Calculated properties

the reaction Co(iPr-dad)2* → Co(CH3CH(CH3)NCHCNCH(CH3)CH3)(iPr-dad)* + H* on Si-terminated CoSi2(111) precovered with 0.7 iPr-dad per nm² (1.49 nm² cell, iPr-dad: 1,4-diisopropyl-1,4-diazabutadiene) was studied in RPBE//rev-vdW-DF2 (remark: the reactant is unbound in this method, so this means little), where its intrinsic activation energy of the surface step, from the adsorbed reactant equals 1.89 eV.
Within LAK on r²SCAN geometries, zinc-doped SiGe (F-43m) with a dopant concentration of 3.7×10²⁰ atoms/cm³ (1.56% of the germanium replaced) (ordered alloy, periodic array of neutral dopants, at the undoped r2SCAN lattice, no spin-orbit coupling) (remark: the same calculation in HSE06 missed its lab check) is found to have a theoretical carrier-induced bandgap shift at matched hole density (undoped host, uniform neutralising background) of 0.015 eV, an optical effective mass for the same hole doping modelled by a uniform neutralising background instead of dopants of 0.335 m₀ and an unscreened intraband plasma energy ħω_p of the undoped host cell charged with an equal number of holes in jellium of 1.74 eV.
Within B3LYP-D4/C-PCM, the third saddle point on the path by which the HF2⁻ anion cleaves the Si–N bond of the silicon nitride model compound Si(NH2)2(OH)-NHSiH3 in water (2 further explicit waters, etchant at 1 mol/L, associative path; at this point: H transfer) is found to have a d(Si–N) for the bond to the leaving group of 1.931 Å and an imaginary frequency magnitude of 997 cm⁻¹.
Within HSE06, a Ge atom (bonded to 3 Ge at 2.42 to 2.44 Å; 0.0 Å from the defect's centre; 1.5 Å into the Ge from the interface) at a Ge dangling bond (backed by three Ge) (charge 0; spin moment 1 μB; 1.5 Å into the Ge from the interface) in a stack of (001)Ge/GeO2 structure (remark: one small model of the interface) is found to have a net charge on Ge from ground-state IAO population analysis of -0.05 e.
Within r²SCAN on r²SCAN+rVV10 geometries, a C atom (in C4H10O2Sb; bonded to 2 H, O and C; one of 2 alike) of the adsorbed product of the step N-H* + Sb(OEt)3 → N-Sb(OEt)2* + EtOH on β-Si3N4(0001) with 6.0 NH2 and 6.0 NH per nm² (coverage 0.67 per nm²) (remark: the product may have lower forms; less sure, as electrons probably drifted into a level that the hole pulls down) is found to have a Bader atomic charge q(C) in the core-hole final state, hole charge counted of -0.59 e and a screening electrons gained by the adsorbate with the core hole (Bader count, which overstates charge transfer) of 0.11.
Ti(i) in Ge-I (at the measured lattice, charge +1, spin 3/2, about Td symmetry, nucleus: Ge with 4 Ge at 2.43 to 2.52 Å and 1 Ti at 2.57 Å, 2.57 Å from the atom with the most spin, mean of 4 alike) was studied in HSE06 (remark: the isotropic part lacks core polarization), where its ⁷³Ge hyperfine principal value A1 (ordered by increasing magnitude) equals 4.27 MHz, its principal HFCC A(⁷³Ge), intermediate in magnitude equals 5.04 MHz and its ⁷³Ge principal hyperfine coupling constant (largest in magnitude) equals 5.04 MHz.
F on O's site in amorphous InGaZnO4 (at an O site originally bonded to Ga at 1.89 Å, Zn at 2.02 Å, In at 2.18 Å) was studied in HSE06 (remark: a learned potential made the glass; not checked against measurements; one site in one model), where its Fermi level, counted upwards from the conduction band minimum, at which the ion takes two electrons and parts into a neutral O vacancy and a distant ion (charge +1) equals 0.81 eV.
Within HISS + one-dimensional multiphonon theory with HSE06 coupling, Co on Al's site in rhombohedral LaAlO3 in R-3c (net spin 2 μB at charge 0 and 3 μB at charge -1, in a metastable form at charge 0) (remark: a lower electronic state was found; from an extrapolated curve; other routes probably dominate; such values missed their lab check badly, and real capture can be far faster) is found to have a direct MPE hole capture cross section at 300 K (initial charge -1) of 2.6e-17 cm².
O vacancy with added N near the amorphous SiO2/amorphous InGaZnO4 interface (6.4 Å into the amorphous InGaZnO4 from interface 1) was studied in HSE06 (remark: one site in one model; a nearby site is lower; a lower state of another sort isn't counted; a lower structure may be missing; the defect moves or rebonds away from this site; includes a wider rearrangement of the stack; an unsure charge correction; not checked against measurements), where its nitrogen binding energy (positive when bound, relative to the free atom) for EF at the top of the valence band of amorphous InGaZnO4 equals 9.94 eV and its binding energy of N relative to a free N atom (positive if bound), Fermi level at midgap of amorphous InGaZnO4 equals 6.00 eV.
Within r²SCAN+rVV10 with HSE06 band edges, Ir on Pb's site in galena (PbS) in Fm-3m (in the growth that favours it most, with chemical potentials relative to the elements of 0 eV for Ir and -0.47 eV for Pb) (remark: not checked against measurements) is found to have a defect formation energy of the +1 charge state for EF at the valence band edge of 1.53 eV, a defect formation energy of the -1 charge state for EF at the valence band edge of 3.55 eV, a defect formation energy of the -2 charge state for EF at the valence band edge of 4.14 eV, a defect formation energy of the -3 charge state for EF at the valence band edge of 4.74 eV and a formation energy (EF = Eg/2) of 1.93 eV.
An In atom (bonded to 6 O; 3.50 Å from the defect) at an O vacancy (charge 0; the missing O was bonded to 3 In; nearest metals In at 1.8 Å, In at 2.0 Å, In at 2.6 Å, In at 3.5 Å and In at 3.8 Å) in am-In2O3 was studied in r2SCAN (remark: such values missed their lab check, which had only other elements; a learned potential made the glass; the structure isn't a minimum in HSE06), where its QCC C_Q for In-115 equals -189 MHz and its quadrupolar asymmetry equals 0.58.
A Zn atom (neighbours O at 1.88, 1.93 and 1.99 Å; nearest metal Zn at 2.73 Å; 3.28 Å from the defect) at an O vacancy (charge +2; the missing O was bonded to 2 Ga and 1 Zn; nearest metals Ga at 1.8 Å, Zn at 1.9 Å, Ga at 2.7 Å, In at 3.1 Å and Zn at 3.1 Å) in non-crystalline In–Ga–Zn oxide with [In]:[Ga]:[Zn] = 1:3:6 was studied in LAK on r²SCAN geometries (remark: such values missed their lab check; a learned potential made the glass), where its ⁶⁷Zn quadrupolar coupling constant C_Q equals 40.2 MHz and its quadrupolar asymmetry equals 0.76.
Within r²SCAN ΔSCF, a Ti atom (bonded to 5 N at 2.00 to 2.16 Å and 1 F at 2.10 Å; bonded to the added F; in the electrode's outer plane) at F on O's site (1.9 Å into the amorphous ZrO2 from the electrode's outer plane) in a stack of TiN(001)/a-ZrO2/TiN(001) (+5.2 O/nm²) (remark: atoms' shifts narrowly missed their lab check; one small model of the interface) is found to have a Ti 2p core-level shift relative to the same atom in the defect-free structure of -0.40 eV.
Within r²SCAN molecular dynamics, one impact of a neutral 25 eV Xe atom on amorphous SiO2 with 1.4 free OH per nm² (incident along the normal, on a line that passes 0.34 Å from O 0.6 Å below the top and 1.46 Å from Si 1.2 Å below the top, slab at 0 K, depths below the host's highest atom, negative above it) (remark: the total energy wasn't well conserved; one trajectory, not a mean; a learned potential made the glass) is found to have a kinetic energy carried by the projectile 1.3 fs into the trajectory of 25.03 eV, a kinetic energy carried by the projectile 11.8 fs into the trajectory of 24.91 eV, a kinetic energy carried by the projectile 22.3 fs into the trajectory of 23.90 eV, a kinetic energy carried by the projectile 34.3 fs into the trajectory of 18.94 eV, a kinetic energy carried by the projectile 37.3 fs into the trajectory of 17.22 eV and a kinetic energy carried by the projectile 47.8 fs into the trajectory of 12.39 eV.
Within PBEsol on rescaled r²SCAN geometries, a free-standing 1.3 nm thick (110) film of Al3Sc in Pm-3m (9 atomic layers, both faces Al-terminated, with 4.2 H atoms/nm² adsorbed in an ordered layer on the top face) (remark: this method missed its lab check on elements' work functions) is found to have a (Φ_top + Φ_bottom)/2 of 4.07 eV.
An O atom (bonded to 1 In, 1 Ga and 1 Zn; 3.02 Å from the defect) at an O vacancy holding one H (charge -1; as H on metal; the missing O was bonded to 2 In, 1 Ga and 1 Zn; nearest metals Ga at 1.6 Å, In at 2.1 Å, In at 2.2 Å, Zn at 2.9 Å and Zn at 3.0 Å) in amorphous In-Ga-Zn oxide (In:Ga:Zn = 3:2:1) was studied in LAK on r²SCAN geometries (remark: such values missed their lab check; a learned potential made the glass; it may ionize in a larger cell; metals trap two of the electrons, and in HSE06 such forms are almost never as stable as charge +1), where its ¹⁷O NMR quadrupolar coupling parameter C_Q equals 3.93 MHz.
Within HSE06 ΔSCF on r²SCAN+rVV10 geometries, an S atom (bonded to C, and to Al of the surface) of intact adsorbed COS on bare (0001) surface of α-Al2O3 (coverage 0.73 per nm²) (remark: not checked against measurements) is found to have a chemical shift ΔEb of the sulfur 2p3/2 binding energy relative to sulfur bonded to carbon in COS vapour of -2.53 eV.
Within rev-vdW-DF2, SiH4/IrSi(011) (b < a < c setting, Si-terminated) with 5.7 F/nm² preadsorbed (1.57 nm² cell) (remark: the surface itself rearranges; an adsorbed state may be short-lived; it may split as it lands; the layer has a lower arrangement that the search missed) is found to have a smallest bond length between H of the adsorbate and Ir of the surface of 1.88 Å and a longest intra-adsorbate Si-H bond length of 1.57 Å.
F trapped at a vacancy of Nb in Nb2N in P-31m, No. 162 was studied in r²SCAN+rVV10 on rescaled r²SCAN geometries (remark: not checked against measurements), where its log₁₀ cv for 50% F trapping at 100 °C (cv in vacancies per host atom) equals -33.1, its log₁₀ cv for 50% F trapping at 400 °C (cv in vacancies per host atom) equals -18.6 and its log₁₀ cv for 50% F trapping at 800 °C (cv in vacancies per host atom) equals -11.8.
Within ωB97X-D3(BJ), the protonolysis reaction GeClI3(g) + HI(g) → GeI4(g) + HCl(g) is found to have a Ge-I bond length in the first product (bond formed by the reaction) of 2.47 Å, a MBO of the newly formed Ge–I bond in product 1 of 1.08, a Hirshfeld charge of Ge in the first product of 0.21 e, an interatomic distance R(H-Cl) of the newly created bond in the second product of 1.28 Å and a Mayer bond index for the H-Cl bond formed in the second product of 0.99.
the elementary step RhCl(CO)(ads) → RhCl(ads) + CO(ads) on MnP-structured RhSi(011) (cell axes b < a < c) terminated by Si, at Si precoverage of 15.2 nm⁻² (1.58 nm² cell) was studied in RPBE//rev-vdW-DF2 (remark: the surface itself rearranges; the barrier may be too high, as the path starts above the reactants' lowest state), where its transition-state energy relative to the separately adsorbed products equals 0.38 eV.
Within HSE06, Nb(Al) in zinc blende AlP in F-43m, No. 216 is found to have an emission linewidth at 300 K for electron capture by the +1 charge state of 0.25 eV.
A C atom (bonded to 3 H and C; C-C 1.48 Å) of intact adsorbed acetylacetone (enol) on hydroxylated (001) face of anatase-phase TiO2 bearing 4.7 terminal OH groups per square nanometer (coverage 0.78 per nm²) was studied in HSE06 ΔSCF on r²SCAN+rVV10 geometries (remark: not checked against measurements; the real surface's full reconstruction is left out), where its C 1s core-level shift with respect to C bound to 3 H and one C in gas-phase acetylacetone, 1.49 Å from its non-hydrogen neighbour equals 0.01 eV.
Within G0W0@ωB97X-D3(BJ)//ωB97X-D3(BJ), gaseous SiH2Cl2 (name: dichlorosilane (DCS)) is found to have an ionization energy of occupied level 7, counted from the highest, degenerate levels grouped of 18.6 eV.
Ar(i) in alpha-BeO was studied in DD-RSH-CAM (remark: the carriers may be the host's own; a lower state may be missing; a charge may not be stable; the host's gap may be too wide; the guest may have taken a host atom's site; this method missed its lab check), where its (4+/3+) defect level above the top of the valence band equals 0.49 eV, its (4+/3+) defect level below the bottom of the conduction band equals 11.18 eV, its (3+/2+) defect level above the top of the valence band equals 0.97 eV and its (3+/2+) defect level below the bottom of the conduction band equals 10.69 eV.
Within ωB97M-V//ωB97X-D3(BJ), gaseous LaCl3(py) (name: trichloro(pyridine)lanthanum) is found to have a cation relaxation energy (E_relaxed − E_neutral geometry) of -1.15 eV and a ΔE for anion relaxation from the neutral equilibrium structure of -0.50 eV.
A Zn atom (bonded to 4 O; 3.49 Å from the defect) at an O vacancy holding one H (charge -1; as H on metal; the missing O was bonded to 4 Zn; nearest metals Zn at 1.6 Å, Zn at 1.8 Å, Zn at 1.8 Å, Zn at 2.5 Å and Zn at 3.4 Å) in a-Ga-Zn-O (cation ratio Ga:Zn = 1:5) was studied in r2SCAN (remark: not checked against measurements; a learned potential made the glass; metals trap two of the electrons, and in HSE06 such forms are almost never as stable as charge +1; without the cell's charged background, about 0.2 eV higher per unit of positive charge; with the core hole its sign may differ), where its Zn 1s XPS binding energy shift (initial-state approximation) referenced to the mean of all Zn sites in the defect-free film equals -0.05 eV and its ΔEB(Zn 1s, initial state) with respect to the same site in the defect-free cell equals -0.07 eV.
H3PO4-assisted hydrolysis of the Ge–Si bond in the SiGe cluster model GeH(OH)2-SiH3 in aqueous solution (3 further explicit waters, etchant at 1 mol/L, direct path with no adduct) was studied in PBE0-D3(BJ)/SMD//B3LYP-D4 (remark: this method missed its lab check; ωB97M-V's barriers for Ge and SiGe are far above those from measured etch rates), where its Gibbs free energy barrier at 25 °C (largest rise from the reactants or any preceding minimum) equals 151.6 kJ/mol and its common logarithm of the transition-state theory (TST) rate per bond per second in 1 molar etchant at 25 °C equals -13.8.
Within r2SCAN, rhombohedral (R3m) InGaZnO4 in which 4% of the In is replaced by Zr ([Zr] = 4.9×10²⁰ cm⁻³) (crystal with Ga and Zn in separate layers, periodic array of neutral dopants, at the undoped r2SCAN lattice, no spin-orbit coupling) (remark: not checked against measurements) is found to have a relative band velocity at EF (doped/undoped, with the dopant-array band-folding correction) of 0.99, a Bloch spectral weight of the unfolded band at the Fermi level EF of 99 %, a Zr-derived fraction of the band at the Fermi level EF of 0.2 % and a percentage contribution of the replaced atom to the undoped band at the Fermi level of 1.2 %.
Within PBE0-D3(BJ)/SMD//B3LYP-D4, Si–O bond scission in Si(OH)F2-OSiH3, a molecular model of SiO2, via acidic hydrolysis with H3O⁺ in water (2 further explicit waters, etchant at 1 mol/L, associative path) (remark: this method missed its lab check; probably too high, as the hydronium must stay beside the bond) is found to have a relative Gibbs energy of intermediate 3 (adduct, 25 °C, separated reactants = 0) of 70.6 kJ/mol, a fourth transition-state free energy with respect to infinitely separated reactants (silicon–oxygen bond cleavage, 25 °C) of 73.2 kJ/mol and a ΔG(separated reactants → product complex) at 25 °C of 41.3 kJ/mol.
Within rev-vdW-DF2, the gas-to-solid reaction forming one ScSi(s) from ScI3(g) and 5/4 Si2H6(g), with 3/2 SiI2(g) and 15/4 H2(g) as by-products (remark: this method missed its lab check, putting depositions too far uphill) is found to have a reaction energy (electronic) of 1.81 eV, a Gibbs reaction energy at 200 °C, all gases at 1 bar each of 0.12 eV, a Gibbs reaction energy at 300 °C, all gases at 1 bar each of -0.20 eV and a Gibbs reaction energy at 400 °C, all gases at 1 bar each of -0.52 eV.
A Ga atom (bonded to 4 O; 3.54 Å from the defect) at an O vacancy with one H 2.1 Å away (charge -1; as H on metal; the missing O was bonded to 3 Ga; the metals nearest to the vacant site are Ga at 1.5 Å, Ga at 1.7 Å, Ga at 2.5 Å, Ga at 3.5 Å and Zn at 3.5 Å) in amorphous Ga-Zn oxide (Ga:Zn = 5:1) was studied in HSE06 on r²SCAN geometries (remark: such values missed their lab check; a learned potential made the glass; metals trap two of the electrons), where its NQCC C_Q for Ga-71 equals -13.7 MHz.